reaction Ir(cod)(Cp)* → Ir(cyclo[CCH2CH2CHCHCH2CH2CH])(Cp)* + H* on Ir(111) precovered with 5.6 NH per nm², 1.61 nm² cell, cod: 1,5-cyclooctadiene by harmonic transition-state theory on r²SCAN+rVV10//rev-vdW-DF2 (remark: the same calculation in rev-vdW-DF2 missed its lab check on clean surfaces' barriers; the layer has a lower arrangement that the search missed; the layer rearranges into a higher form than its reference, and a lower one may exist; the search may have missed a lower arrangement of the layer; may be too fast, as any rise to the separated fragments isn't counted) => log10 of the forward rate constant in s⁻¹ at 200 °C 1.5, log10 of the forward rate constant in s⁻¹ at 300 °C 3.5, log10 of the forward rate constant in s⁻¹ at 400 °C 4.9, log10 of the reactive sticking probability at 300 °C, assuming no blocking by the layer -3.7
reaction MoO2(acac)2* → MoO2(acac)* + acac* on Mo(110) precovered with 14.3 Zn per nm², 1.75 nm² cell, acac: acetylacetonate by harmonic transition-state theory on RPBE//rev-vdW-DF2 (remark: DFT didn't follow the whole path; may be too fast, as any rise to the separated fragments isn't counted; the reactant is unbound in this method, so this means little) => log10 of the forward rate constant in s⁻¹ at 200 °C 0.9, log10 of the forward rate constant in s⁻¹ at 300 °C 3.1, log10 of the forward rate constant in s⁻¹ at 400 °C 4.7
the reaction HCOOH* → HCOO* + H* on Rh(211) precovered with 5.6 Cl per nm², 1.07 nm² cell by harmonic transition-state theory on rev-vdW-DF2 (remark: this method missed its lab check on clean surfaces' barriers) => log10 of the forward rate constant in s⁻¹ at 200 °C 8.9, log10 of the forward rate constant in s⁻¹ at 300 °C 9.6, log10 of the forward rate constant in s⁻¹ at 400 °C 10.1, log10 k_b (s⁻¹ per site, unit coverages) at 300 °C 8.1
Si2H6* → 2 SiH3* on acac-precovered Ru(0001) (2.5 acac/nm²), 1.59 nm² cell, acac: acetylacetonate by harmonic transition-state theory on r²SCAN+rVV10//rev-vdW-DF2 (remark: the same calculation in rev-vdW-DF2 missed its lab check on clean surfaces' barriers; an adsorbate has partly split; an adsorbed state may be short-lived; it may split as it lands) => log10 of the forward rate constant in s⁻¹ at 200 °C 3.5, log10 of the forward rate constant in s⁻¹ at 300 °C 5.2, log10 of the forward rate constant in s⁻¹ at 400 °C 6.3
reaction AlH(CH3)2* → AlH(CH3)* + CH3* on Al-terminated RuAl(100) precovered with 1.9 chd per nm², 1.61 nm² cell, chd: 1,3-cyclohexadiene by harmonic transition-state theory on optB88-vdW//rev-vdW-DF2 (remark: the same calculation in rev-vdW-DF2 missed its lab check on clean surfaces' barriers) => log10 of the forward rate constant in s⁻¹ at 200 °C 3.3, log10 of the forward rate constant in s⁻¹ at 300 °C 5.1, log10 of the forward rate constant in s⁻¹ at 400 °C 6.3, log10 k_b (s⁻¹ per site, unit coverages) at 300 °C 7.1, log10 of the reactive sticking probability at 300 °C, assuming no blocking by the layer 0.0
reaction Ni(tmeda)Cl2* → NiCl2* + tmeda* on Al/Ni-terminated NiAl(110) precovered with 5.5 C2H5 per nm², 1.64 nm² cell, tmeda: tetramethylethylenediamine by harmonic transition-state theory on optB88-vdW//rev-vdW-DF2 (remark: the same calculation in rev-vdW-DF2 missed its lab check on clean surfaces' barriers; the layer has a lower arrangement that the search missed; the search may have missed a lower arrangement of the layer; DFT didn't follow the whole path; may be too fast, as any rise to the separated fragments isn't counted) => log10 of the forward rate constant in s⁻¹ at 200 °C 6.2, log10 of the forward rate constant in s⁻¹ at 300 °C 7.5, log10 of the forward rate constant in s⁻¹ at 400 °C 8.4